Calculated properties

formula; symmetry; system; method; remark; result
thermal ALD of CuAl2 on Al/Cu-terminated θ-CuAl2(101) from [CuCl]3, then Al(CH3)2Cl, then H2; -; doses: 10 Pa for 2 s then 100 Pa for 10 s then 100 Pa for 10 s, with 5 s purges; a mean-field microkinetic model on RPBE//rev-vdW-DF2 (worse than guessing on published processes); "this model missed its lab check; growth may be false or begin too cold, as the functionals may put it too far downhill; growth from the precursor alone may be false; saturation is unsure, as dense layers rebuild the surface; self-limited growth, off the film's composition, with solid C favoured; the amount may depend on the film's assumed reach"; "net growth per cycle (GPC) of Al at 300 °C 5.2 atoms/nm²; net growth per cycle (GPC) of Cu at 300 °C 13 atoms/nm²; net growth per cycle (GPC) of Al at 400 °C 6.7 atoms/nm²; net growth per cycle (GPC) of Cu at 400 °C 15 atoms/nm²"
rutile germania; -; (Al(Ge) + N(O)) complex, charge +1, spin 1/2, about C1 symmetry, nucleus: O with 3 Ge at 1.85 to 1.92 Å, 2.5 Å from the atom with the most spin; r2SCAN on HSE06 geometries; this charge is never the stable one; "¹⁷O quadrupolar coupling constant CQ 7.58 MHz; Voronoi atomic spin population ρ 0.018 electrons"
reaction Rh(acac)(cod)* → Rh(cyclo[CH2CH2CHCHCH2CHCHCH])(acac)* + H* on Rh(111) precovered with 15.9 Zn per nm²; -; 1.57 nm² cell, acac: acetylacetonate, cod: 1,5-cyclooctadiene; harmonic transition-state theory on optB88-vdW//rev-vdW-DF2; "the same calculation in rev-vdW-DF2 missed its lab check on clean surfaces' barriers; may be too fast, as any rise to the separated fragments isn't counted"; "lg(k_fwd/s⁻¹) at 200 °C -1.4; lg(k_fwd/s⁻¹) at 300 °C 1.2; lg(k_fwd/s⁻¹) at 400 °C 3.1; log10 of the reactive sticking coefficient at 300 °C -7.7"
cubic Y2O3; Ia-3; Al on Y's site next to N on O's site, charge +2, spin 1/2, on the Y site with 6 O at a mean 2.28 Å, about C1 symmetry, nucleus: O with 1 Al at 1.81 Å and 3 Y at 2.30 to 2.45 Å, 2.73 Å from the atom with the most spin; HSE06 hybrid DFT; -; local p-channel spin population (PAW-sphere projection) 0.010 electrons
SiH₂Cl₂* → SiHCl₂* + H* on Si-terminated C54-TiSi₂(111) with preadsorbed CH₃CH(CH₃)O at 4.4 nm⁻²; -; lateral cell area: 1.36 nm²; harmonic transition-state theory on optB88-vdW//rev-vdW-DF2; "the same calculation in rev-vdW-DF2 missed its lab check on clean surfaces' barriers; the surface itself rearranges; the layer rearranges into a lower form than its reference; an adsorbed state may be short-lived; the layer has a lower arrangement that the search missed; counts from the reactant's rearranged layer; the top may be too high, as its layer is in a higher form than the reactant's; the search may have missed a lower arrangement of the layer; getting through the layer probably has a higher barrier"; "lg(k_fwd/s⁻¹) at 200 °C -1.3; lg(k_fwd/s⁻¹) at 300 °C 0.8; lg(k_fwd/s⁻¹) at 400 °C 2.3"
Sn in place of Zn at the 180° domain wall on (21-30) in wurtzite ZnO; -; an IDB* with a kink every 2½ cells, whose step moves those kinks, charge +2, one defect per 89 Å² of wall; r2SCAN on r2SCAN+rVV10 geometries; not checked against measurements; intrinsic domain-wall motion barrier (no defect) for the same wall area 0.486 eV
adsorbate-free Mo(110); -; one impact of a neutral 5 eV F atom, θ = 0° from the surface normal, impact parameter b = 0.87 Å (Mo, top layer) and 0.84 Å (Mo, depth 2.1 Å), T_slab = 0 K, depth = 0 at the topmost host atom, negative above; r2SCAN molecular dynamics; one trajectory, not a mean; "change in potential energy ΔU at t = 1 fs -2.47 eV; change in potential energy ΔU at t = 8 fs -3.86 eV; change in potential energy ΔU at t = 14.5 fs -4.34 eV; change in potential energy ΔU at t = 21 fs 1.71 eV; change in potential energy ΔU at t = 23.7 fs -0.04 eV; change in potential energy ΔU at t = 32.1 fs -4.44 eV"
titanium diboride; No. 191; vacancy-mediated Ir diffusion, Ti sublattice, paired with V_Ti, rich limits at the elemental references or the onset of spontaneous vacancy formation, other compounds not considered; PBEsol on r2SCAN geometries; "the same calculation in r2SCAN missed its lab check; may not be converged with the cell's size; diffusion in real samples may be far faster"; "diffusion activation energy at the equilibrium vacancy concentration under Ti-rich conditions 10.45 eV; diffusion activation energy at the equilibrium vacancy concentration under B-rich conditions 7.06 eV"
(101) surface of α-cristobalite SiO₂ with 4.9 Q³ silanols/nm²; -; "band of the bend of OH bonded to Mo (mixed with the torsion of OH bonded to Mo; the lower in wavenumber of 2 such; one mode per cell) at the reacting site after the step O-MoCl3(OH)* + H2O → O-MoCl2(OH)2* + HCl (earlier: MoCl5 binds at O-H and loses Cl as HCl, then H2O replaces the grafted group's Cl with OH, releasing HCl), A_cell = 1.6 nm²"; rev-vdW-DF2; "such values missed their lab check in r2SCAN+rVV10; the product may have lower forms"; harmonic wavenumber 724 1/cm
gaseous Cr(CO)5(NH3)⁺; -; doublet, cation of: amminepentacarbonylchromium; ωB97X-D3(BJ); -; "Hirshfeld charge on Cr 0.30 e; least positive Hirshfeld partial charge among the CO ligands 0.08 e; maximum Hirshfeld ligand charge q_max(CO) 0.10 e; partial charge carried by the NH₃ ligand in the Hirshfeld scheme 0.29 e; Hirshfeld spin population on the Cr atom 0.89; Hirshfeld spin population per carbonyl ligand (minimum value) 0.01"
Bi₃SbTe₆; No. 166; Znᵢ center, atomically ordered alloy; DD-RSH-CAM; "a lower state may be missing; spin-orbit coupling matters here, and is left out; this method missed its lab check"; "(0/2+) charge transition level above the VBM 0.40 eV; (0/2+) charge transition level below the CBM 0.16 eV"
HfSiO4; I41/amd; B on Si's site next to N on O's site, in its lowest form at each charge; DD-r2SCAN; "the supercell may bias an open shell's anisotropy; not checked against measurements"; "lowest principal elastic dipole moment at charge -1 and EF = Ev (positive sign: defect expands the lattice) -9.5 eV; intermediate principal component of the defect elastic dipole in charge state -1, Fermi energy at the valence-band maximum, positive for a defect that expands the host -7.4 eV; largest principal value of the elastic dipole tensor in charge state -1 with the Fermi level at the VBM (positive for lattice expansion) -2.4 eV"
adsorbate-free (11̄02) surface of alpha-phase Al₂O₃; -; "etch step *OH + *OH → *O + H2O(g) (H2O forming from OH and a neighbouring OH; once the site has reacted with 2 HCl), 1.22 nm² slab model"; RPBE//r2SCAN+rVV10; "not checked against measurements; a better way to the gas may need less"; desorption energy of the gas-phase product 1.55 eV
pristine GaN(101̄0); -; ordered monolayer of the phosphonic acid C11H26NO3P (R-PO(OH)2 → RPO3H* + H*, R = 11-aminoundecyl, H* on a surface anion); r2SCAN+rVV10 on rev-vdW-DF2 geometries; "this kind of calculation missed its lab check; at one density or more, protons moved, so the layer isn't quite the equation's product"; molecular areal density of lowest energy per molecule (candidates 2.43, 3.04 and 4.06) 3.04 molecules/nm²
substitutional Sc on the Si site 2.3 Å below the Mo/Si-terminated (110) surface of tetragonal MoSi₂; -; -; r2SCAN+rVV10 on rescaled rev-vdW-DF2 geometries; the same calculation in rev-vdW-DF2 missed its lab check on pure metals; "E_f(Sc_Si) with respect to solid Sc and Si 1.17 eV; E_seg (vs. equivalent site 4.5 Å deep, negative when this site is preferred) -0.06 eV"
monoclinic (P21/c) ZrO2 with Al on 12.5% of the cation sites and compensating vacancies on 3.12% of the O sites, with the dopants filling adjacent cation planes in turn, normal to the polar phase's b axis; -; stress-free, Zr28Al4O62 cell; HSE06 on r2SCAN+rVV10 geometries; "not checked against measurements; the polar phase is strongly distorted; the monoclinic phase is strongly distorted"; energy relative to the polar orthorhombic Pca2_1 phase -64.4 meV per formula unit
a-InGaZnO (In:Ga:Zn = 4:2:3); -; "In atom (bonded to 5 O; 3.19 Å from the defect) at an O vacancy with one H 2.8 Å away (charge -1; as H on metal; the missing O was bonded to 3 In; the metals nearest to the vacant site are In at 1.9 Å, In at 2.0 Å, In at 2.5 Å, In at 3.1 Å and In at 3.2 Å)"; HSE06 on r2SCAN geometries; "such values missed their lab check, which had only other elements; a learned potential made the glass; metals trap two of the electrons, and in HSE06 such forms are almost never as stable as charge +1"; indium-115 quadrupolar coupling C_Q 91 MHz
a 2-atom Nb cluster on Ag(111); -; lowest form found, unreacted with the surface; DFT (PBEsol); the same calculation in r2SCAN+rVV10 missed its lab check; "binding energy per atom relative to isolated adatoms (positive = bound) 1.85 eV; reaction energy for cluster(N) → cluster(N−1) + isolated adatom, all adsorbed 3.71 eV; energy per atom relative to the bulk metal 2.76 eV"
interstitial H in amorphous In-Ga-Zn-O with an In:Ga:Zn atomic ratio of 2:2:1; -; N = 168 atoms, sample 2, EF − E_CBM = 0, with respect to ½H₂; HSE06 hybrid DFT; "a learned potential made the glass; the activation energy is too high, to judge by measurements"; E_f + Em (lowest formation energy, long-range migration barrier), q = +1 0.16 eV
amorphous ternary oxide containing gallium and zinc in a mole ratio of 5 to 1; -; Ga atom (bonded to 4 O at 1.77 to 1.88 Å), pristine, quenched model 3; LAK on r2SCAN geometries; "such values missed their lab check; a learned potential made the glass"; C_Q (e²qQ/h) of ⁷¹Ga -25.1 MHz
polar o-ZrO₂ co-doped with cation-site Sc (6.25%) and anion-site Cl (3.12%); -; relaxed lattice parameters and positions (zero stress), one Zr₃₀Sc₂O₆₂Cl₂ SQS, no configurational averaging; r2SCAN+rVV10; -; "average clamped static dielectric constant 25.7; static dielectric tensor component ε11 at fixed strain, with 1 along the long axis a 22.2; low-frequency dielectric constant along [010], clamped cell 26.8; κ along the polar axis c (static, fixed strain) 28.2"
tetragonal STO; -; Pt(Ti) center, net spin moment: 0 μB for charge 0, 1 μB for charge -1; r2SCAN + one-dimensional multiphonon theory with HSE06 coupling; "one charge would lose its carrier to a band; depends on the cell's size; may include a distortion of the host itself; other routes probably dominate; such values missed their lab check badly, and real capture can be far faster"; direct multiphonon hole capture cross-section at 300 K, charge state -1 5.6e-21 cm²
Sb2Te3; -; recoiling Te atom, tetradymite structure, bonded to 3 Sb, 140-atom cell at 0 K, at r2SCAN+rVV10's lattice, kicked about 3° off the line of one of its bonds, towards that neighbour, 3° from pointing at a bonded neighbour, 53° from the c axis, on a line that passes 0.2 Å from the Sb atom 3.0 Å ahead, one trajectory after a recoil of 35.7 eV; HSE06 on r2SCAN geometries; "not checked against measurements; may depend on the cell's size, as an interstitial ended nearer an image of its vacancy; a replacement chain ran right across the periodic cell, so a large crystal's damage may differ"; stored energy of the relaxed damage 3.81 eV
boron substituted for silicon at the coincidence interface between silicon-terminated NiSi₂(111) and tantalum-terminated WC-structured TaN(0001); -; areal solute density 1/0.88 nm⁻², commensurate 7:12 surface cells, θ = 10.9°, ε(TaN) = -1%, -1%; RPBE; "not checked against measurements; an idealized interface, with no sites tried inside the TaN"; E_seg at the most stable segregation site, relative to a substitutional site in bulk NiSi₂ (negative if bound) -1.06 eV